TaNbSi (P3m1), (11-20) surface, 5.0 Å film by MACE-MPA-0 (machine-learned potential) => surface energy σ 1.79 J/m²
B1 magnesium sulphide, (001) face, 10.4-Å-thick slab by PW91 (remark: doubtful: it includes the strain energy of another functional's geometry) => surface energy σ 0.39 J/m²
Nb2CN (R-3m), (10-10) face, 3.6-Å-thick slab by DFT (PBEsol) => surface energy σ 2.66 J/m²
hafnium titanate (P2_12_12), (010) face, 5.1-Å-thick slab by revPBE (remark: doubtful: it includes the strain energy of another functional's geometry) => surface energy σ 0.87 J/m²
hafnium mononitride (P6_3mc), (11-20) face, 6.9-Å-thick slab by rev-vdW-DF2 => surface energy σ 1.40 J/m²
HfSiO4 (Cmmm), (010) surface, 6.6 Å film by rSCAN (remark: doubtful: it includes the strain energy of another functional's geometry) => surface energy σ 1.20 J/m²
InGa2Sb3 (I-4m2), (100) face, 4.4-Å-thick slab by DFT-LDA (remark: doubtful: it includes the strain energy of another functional's geometry) => surface energy σ 0.53 J/m²
FeCoPt (P3m1), (11-20) face, 5.3-Å-thick slab by CHGNet 0.3.0 (machine-learned potential) => surface energy σ 1.30 J/m²
NiCu (C2/m), (110) surface, 9.6 Å film by PET-OMat-S (machine-learned potential) => surface energy σ 2.21 J/m²
AgO4I (I-42m), (100) face, 10.4-Å-thick slab by PBE+D3 (remark: doubtful: it includes the strain energy of another functional's geometry) => surface energy σ 0.38 J/m²
ScAg2Al (Fm-3m), (110) face, 4.6-Å-thick slab by DFT (PBEsol) => surface energy σ 1.31 J/m²
Ni3Sn4 (C2/m), (001) face, 15.3-Å-thick slab by DFT (PBE) => surface energy σ 0.85 J/m²
AuCd3 (Pm-3m), (111) face, 4.9-Å-thick slab by SevenNet-0 (machine-learned potential) => surface energy σ 0.39 J/m²
B20 NiSi (P213), (110) surface, 9.5 Å film by DFT-LDA (remark: doubtful: it includes the strain energy of another functional's geometry) => surface energy σ 1.35 J/m²
InAlSb2 (R3m), (11-20) surface, 4.5 Å film by PET-MAD-S 1.6 (machine-learned potential) => surface energy σ 0.46 J/m²
aluminium (Fm-3m), (111) face, 11.7-Å-thick slab by PET-OMAD-S (machine-learned potential) => surface energy σ 0.95 J/m² [experiment: Al (Fm-3m): mean surface energy 0.98 J/m² (solid-vapor surface)]